At the r2SCAN with a full core hole level, an O atom (neighbours In at 2.12 Å (which has 6 O), In at 2.15 Å (4 O), In at 2.22 Å (6 O), In at 2.33 Å (5 O); 2.38 Å from the defect) at an O vacancy (charge 0; the missing O was bonded to 4 In; nearest metals In at 1.6 Å, In at 1.9 Å, In at 2.0 Å, In at 2.7 Å and In at 3.6 Å) in amorphous InGaZnO_x (In/Ga/Zn molar ratio 4/1/1) (remark: such values missed their lab check; a learned potential made the glass) shows a shift of the onset of the O K-edge absorption (relative to the same atom without the defect) of -0.62 eV and a shift of the centroid of the O K-edge absorption (relative to the same atom without the defect) of -0.33 eV. At the r2SCAN with a full core hole level, an O atom (neighbours Zn at 1.97 Å (which has 4 O), In at 2.07 Å (5 O), Zn at 2.10 Å (5 O), Zn at 2.41 Å (4 O); 2.37 Å from the defect) at an O vacancy (charge +2; the missing O was bonded to 2 In and 2 Zn; nearest metals Zn at 2.3 Å, Zn at 2.3 Å, In at 2.7 Å, In at 3.0 Å and Zn at 3.0 Å) in amorphous InZnO_x (In/Zn = 1/2) (remark: such values missed their lab check; a learned potential made the glass) shows a shift of the onset of the O K-edge absorption (relative to the same atom without the defect) of -0.36 eV and a shift of the centroid of the O K-edge absorption (relative to the same atom without the defect) of -0.24 eV.